Computed values

## amorphous InGaZnO4, O atom (bonded to 2 In and 1 Ga; 3.43 Å from the defect) at interstitial H (charge -1; as H on metal; nearest metals In at 1.9 Å, In at 2.0 Å, Ga at 3.2 Å, Ga at 3.3 Å and Ga at 3.4 Å)
LAK on r²SCAN geometries results
remark: such values missed their lab check; a learned potential made the glass; usually not the lowest form at this charge; includes a lasting rearrangement of the glass
quadrupole coupling C_Q of ¹⁷O: 5.89 MHz